First-principles data

A15 AlV3, (001)-plane biaxial strain: +1.5%
functional: LDA (VWN)
density of states within about 0.2 eV of the Fermi level: 1.676 states/eV per atom

NbPd [P4/nmm]
functional: hybrid DFT (HSE06)
density of states within about 0.2 eV of the Fermi level: 0.583 states/eV per atom
mean Fermi velocity: 4.449 10⁵ m/s
shear modulus (Hill average): 38.48 GPa
Young's modulus (Hill average): 108.6 GPa
elastic constant C11: 236.5 GPa
elastic constant C12: 234.0 GPa

orthorhombic Cu3Ba2O5 [Immm]
functional: DFT (r2SCAN)
density of states within about 0.2 eV of the Fermi level: 0.293 states/eV per atom

Lu3O [P63/mcm], on the lattice of Sc3O
functional: DFT (PBEsol)
density of states within about 0.2 eV of the Fermi level: 0.807 states/eV per atom
shear modulus (Hill average): 67.50 GPa
Young's modulus (Hill average): 172.1 GPa
elastic constant C11: 223.3 GPa
elastic constant C12: 96.25 GPa
elastic constant C13: 73.74 GPa

tetragonal IrMn5 [P4/mmm]
functional: DFT (PBEsol)
remark: doubtful
density of states within about 0.2 eV of the Fermi level: 1.236 states/eV per atom
spin polarisation near the Fermi level: -11.60 %
largest spin moment on one atom: 2.598 μB
magnetocrystalline anisotropy (positive for an easy axis): -0.344 meV/atom
magnetocrystalline anisotropy per volume (positive for an easy axis): -4.692 MJ/m³
orbital moment of the most magnetic element: 0.008 μB

Ni3Sn4 [C2/m], -2.4% uniaxial strain along [100]
functional: DFT (PBEsol)
remark: doubtful: the average over energy may be far from the value at the Fermi level itself, and can even change the other way
density of states within about 0.2 eV of the Fermi level: 0.403 states/eV per atom

Ta8Co [I4/mmm], -1% biaxial strain in the (001) plane
functional: DFT (PBEsol)
density of states within about 0.2 eV of the Fermi level: 0.828 states/eV per atom
energy relative to the unstrained cell: 3.109 meV/atom
mean in-plane stress, positive in tension: -3.011 GPa

B2 AlPd, (001)-plane biaxial strain: +0.8%
functional: DFT-LDA
density of states within about 0.2 eV of the Fermi level: 0.312 states/eV per atom
mean Fermi velocity: 10.50 10⁵ m/s

monoclinic Sc5SiSeS3 [Cm], (010)-plane biaxial strain: -3.6%
functional: MS-PBEl
density of states within about 0.2 eV of the Fermi level: 0.377 states/eV per atom

trigonal Co2Ag2In3Sb3 [P3m1]
functional: DFT (PBEsol)
density of states within about 0.2 eV of the Fermi level: 0.539 states/eV per atom

MgYAg2 [P4/mmm]
functional: DFT (PBEsol)
density of states within about 0.2 eV of the Fermi level: 0.600 states/eV per atom
mean Fermi velocity: 5.532 10⁵ m/s
shear modulus (Hill average): 24.80 GPa
Young's modulus (Hill average): 66.51 GPa
elastic constant C11: 80.93 GPa
elastic constant C12: 59.18 GPa

tetragonal NiMn4Ta5 [P4/mmm], 4 GPa
functional: DFT (r2SCAN)
density of states within about 0.2 eV of the Fermi level: 0.561 states/eV per atom

hexagonal NbP2 [P6/mmm]
functional: MS2
density of states within about 0.2 eV of the Fermi level: 0.664 states/eV per atom
mean Fermi velocity: 6.316 10⁵ m/s

orthorhombic NiFe7 [Pmmm], (001)-plane biaxial strain: -1.5%
functional: DFT (r2SCAN)
density of states within about 0.2 eV of the Fermi level: 0.526 states/eV per atom
spin polarisation near the Fermi level: -50.27 %
largest spin moment on one atom: 3.002 μB
energy relative to the unstrained cell: 5.555 meV/atom
mean in-plane stress, positive in tension: -5.412 GPa

orthorhombic PdNiLa4N4 [Cmmm], (001) biaxial strain, ε_∥ = +3.6%, ε_⊥ = 0
functional: DFT (PBEsol)
density of states within about 0.2 eV of the Fermi level: 0.242 states/eV per atom
energy relative to the unstrained cell: 37.00 meV/atom
mean in-plane stress, positive in tension: 9.005 GPa

orthorhombic Al4AgIrSc2 [Amm2]
functional: DFT (PBEsol)
density of states within about 0.2 eV of the Fermi level: 0.446 states/eV per atom

trigonal NbHf2Se3Te3 [P3m1]
functional: DFT-LDA
density of states within about 0.2 eV of the Fermi level: 0.437 states/eV per atom

monoclinic VZrHf4N4 [Cm]
functional: v2-sregTM
density of states within about 0.2 eV of the Fermi level: 0.475 states/eV per atom

cubic SnCd3Te4 [Pm-3m]
functional: DFT (PBEsol)
density of states within about 0.2 eV of the Fermi level: 0.208 states/eV per atom

η-AuSn4 [Ccce], +3% uniaxial strain along [010]
functional: DFT (r2SCAN)
density of states within about 0.2 eV of the Fermi level: 0.423 states/eV per atom
uniaxial stress, positive in tension: 1.684 GPa

orthorhombic Ag5ZnLa4 [Amm2]
functional: PBEsol+D3(BJ)
density of states within about 0.2 eV of the Fermi level: 0.850 states/eV per atom

rhombohedral Sn2SiGe2 [R3m], (0001)-plane biaxial strain: +2.4%
functional: DFT (r2SCAN)
density of states within about 0.2 eV of the Fermi level: 0.064 states/eV per atom
energy relative to the unstrained cell: 11.43 meV/atom
mean in-plane stress, positive in tension: 2.844 GPa

rhombohedral Co3RhNb2 [R-3m]
functional: WC
remark: doubtful: the average over energy may be far from the value at the Fermi level itself, and can even change the other way
density of states within about 0.2 eV of the Fermi level: 1.578 states/eV per atom

W2Si3C5 [Imm2], -3% uniaxial strain along [010]
functional: DFT (PBEsol)
density of states within about 0.2 eV of the Fermi level: 0.410 states/eV per atom
energy relative to the unstrained cell: 9.759 meV/atom
uniaxial stress, positive in tension: -8.997 GPa